First-principles data

r²SCAN+rVV10 shifted to the HSE06 gap predicts that orthorhombic AsCrSe3 in No. 62 has a calculated onset above band gap of 0.33 eV, an onset of direct absorption at 10 per μm of 1.80 eV, a direct absorption at 589 nm of 25 per μm and an efficiency of an ideal solar cell 0.5 μm thick by direct absorption of 23.4 %.